Ca₂AgTaO₆ (space group P2₁/m, No. 11)
functional: HSE06
calculated band gap: 1.7 eV

K₃MoF₆ (potassium hexafluoromolybdate(III)) (space group Fm-3m, No. 225), (331) slab
functional: r2SCAN+U
remark: perhaps lowered by a distortion
surface energy: 0.3 J/m2

Cd₂ZnS₃ (space group Imm2, No. 44)
functional: AMSET without the carriers' screening of phonons (r2SCAN's bands fitted to HSE06's, with spin-orbit coupling)
mobility of electrons at 600 K by AMSET: 79 cm²/(V s)
peak power factor with electrons at 600 K by AMSET: 3.5 μW/(cm K²)
Seebeck coefficient with 10¹⁹ electrons per cm³ at 600 K by AMSET: -183 μV/K
peak figure of merit with electrons at 600 K for an assumed lattice: 0.18
mobility of electrons at 600 K by AMSET along the second-best axis: 78 cm²/(V s)
rate at which polar phonons scatter electrons in the pure crystal at 600 K: 106.4 per ps

Bi₂MgTe₄ (space group R-3m, No. 166)
functional: Boltzmann equation in r2SCAN+rVV10
share of the lattice thermal conductivity that is tunnelling between modes at 300 K by the Boltzmann equation in r2SCAN: 7.94 %
mean width of the phonons, as a share of their frequency, at 300 K by the Boltzmann equation in r2SCAN: 3.65 %

Y₄Fe₂InGe₄ (space group C2/m, No. 12)
functional: r2SCAN
bulk modulus: 86 GPa

Mn₃Co₄Si (space group I4/mmm, No. 139), j: 0.3, double counting: fixed, bands: r2scan, kelvin: 600
functional: r2SCAN+DMFT at 600 K with J = 0.3 eV and a fixed double counting
resistivity's change with a tenth of the assumed scattering rate: 40 %
paramagnet's electronic thermal conductivity at 600 K by DMFT: 23.2 W/(m K)

CsMg4P3 (space group P4/mmm)
functional: HSE06
calculated least direct gap: 2.17 eV
calculated band gap with spin-orbit coupling: 2.05 eV

Cu2GaBSe4 (space group I-4)
functional: r2SCAN
density: 5.63 g/cm³
energy above competing phases: 36 meV/atom
cohesive energy: 3.74 eV/atom

In2Ga4O9 (space group C2/m)
functional: r2SCAN
formation energy: -2.0 eV/atom

Ca₂ZrTiGe₂O₁₀ (space group P-1, No. 2)
functional: r2SCAN
density: 4.31 g/cm³
energy above competing phases: 5 meV/atom
cohesive energy: 6.09 eV/atom

Ag₂HgSiSeS₃ (space group Cm, No. 8)
functional: HSE06
volume: 23 Å³/atom

Cs3Ta(O2)4 (space group I-42m)
functional: r2SCAN
shear modulus: 12 GPa
Young's modulus: 32 GPa

BaCaGe (space group Pnma, No. 62)
functional: r2SCAN
shear modulus: 20 GPa
Young's modulus: 49 GPa

Ba₂CdGe₃ (space group C2/m, No. 12)
functional: r2SCAN
volume: 29 Å³/atom

CsTlHg₂Se₄ (space group I222, No. 23), (001) slab
functional: r2SCAN
surface energy: 0.1 J/m2

MgZn2Se3 (space group Cmc21)
functional: DD-r2SCANH with spin-orbit coupling
excess of the least direct gap over the band gap by DD-r2SCANH: 0.00 eV

NiTi₂O₅ (space group Cmcm, No. 63)
functional: HSE06
highest vibration at Γ, without the longitudinal shift, in HSE06: 805 cm⁻¹
scattering efficiency of the strongest Raman line above 50 cm⁻¹ in HSE06: 627.9 10⁻⁹ per cm and steradian
scattering efficiency of all the Raman lines above 50 cm⁻¹, longitudinal ones aside, in HSE06: 2880.1 10⁻⁹ per cm and steradian
share of the strongest Raman line in the spectrum's area, in HSE06: 22 %

NaSr₇ (space group Fm-3m, No. 225)
functional: r2SCAN, with independent particles
film's extinction coefficient k at 365 nm: 1.48
film's refractive index n at 365 nm: 0.58

La2SiP (space group C2/m)
functional: r2SCAN
volume: 29 Å³/atom

Mn₂CoSn₃ (space group Cmmm, No. 65)
functional: phonons alone in PBEsol, with the spins held in order, at 300 K
remark: relaxed again to a volume 10% smaller than its try's
phonon-limited mean free path of electrons at 300 K: 14.4 nm
phonon-limited resistivity at 300 K: 15.50 μΩ cm

Ho₂CoC (space group P2₁/m, No. 11)
functional: r2SCAN
shear modulus: 42 GPa
Young's modulus: 110 GPa

DyTh₃Pd₁₂ (space group P-3m1, No. 164)
functional: r2SCAN
density: 12.26 g/cm³
energy above competing phases: -7 meV/atom
states at Fermi level: 0.14 per eV per atom

MnNi₆As (space group P4/mmm, No. 123)
functional: r2SCAN+rVV10, from the optical spectrum
plasma energy of the free electrons: 4.21 eV

CuBSeS (space group Cc, No. 9), (010) slab
functional: r2SCAN+rVV10
ionization energy: 5.4 eV